Crystal & Symmetry & System & Method & Remark & Result \\
\hline
Na₂LiScCl₆ & R3 & neutral antisite Sc on the Na sublattice (site 2 of 2), cell size N_atoms = 40 & r²SCAN & - & net μ_spin per cell 2 μ_B; largest atomic spin magnetic moment 0.516 μ_B \\
VCoPtPd & I-4m2 & (100) surface, 7.5 Å film & r²SCAN & doubtful: the cells may be in different spin or electronic states, so their differences needn't come from the stated change & net spin moment 0.39 μ_B/atom \\